crystal; symmetry; system; method; remark; bulk modulus K [GPa]
MgTiCdGa; Pmmm; on the lattice of MgTiZnGa; r²SCAN; -; 134
Pd5GeP; P4/mmm, no. 123; -; r²SCAN; -; 177
Se2Te; C2, no. 5; -; BLYP+D3; -; 17
ScNiCr2O6; R3, no. 146; -; MACE-MPA-0 (machine-learned potential); not the ground state; 195
Ru4NiAl5; C2/m, no. 12; -; PBEsol; -; 210
SrB2S4; Cccm; -; PBEsol; -; 48
Mg2HfGa; P4/mmm; -; MACE-MPA-0 (machine-learned potential); -; 66
Li2YScS4; P2/m; on the lattice of Li2YScSe4; PBEsol; -; 30
BaAl4O7; C2/c, no. 15; -; rigid-ion Morse (force field); -; 91
LiAgScAlS4; I-4, no. 82; with the lattice vectors of LiAgAlGaS4; HSE06; -; 63
Ta4Mo; R-3m, no. 166; -; SG4; -; 222
Nb8Cr; I4/mmm, no. 139; -; GFN1-xTB (tight binding); -; 107
GdCdGa; P63/mmc, no. 194; -; SevenNet-l3i5 (machine-learned potential); -; 62
ScAuCd; P4/mmm, no. 123; -; PBEsol; -; 102
Mg5Zr4; I4/mmm, no. 139; -; EAM (force field); -; 81
Mn3FeZn12; Im-3m, no. 229; -; MACE-MPA-0 (machine-learned potential); -; 95
Mg2ScTaO6; R3, no. 146; -; r²SCAN; -; 175
Ca2Co3PdGe2P2; C2, no. 5; -; PET-OMat-S (machine-learned potential); -; 93
Co4Ni3Cu; P2/m, no. 10; -; MACE-MPA-0 (machine-learned potential); -; 207
Cd5S2SeTe2; Cm, no. 8; -; Stillinger-Weber (force field); -; 50
Mo4HfSiN2; P-6m2, no. 187; -; SevenNet-0 (machine-learned potential); -; 146
SnPbAs2; R3m, no. 160; -; r2SCAN+rVV10; -; 61
TiTa2WS8; P2/m, no. 10; -; r2SCAN+D3(BJ); -; 48
Li2CdSiS2Te2; C2, no. 5; with the lattice vectors of Li2ZnSiS2Te2; PBEsol; -; 44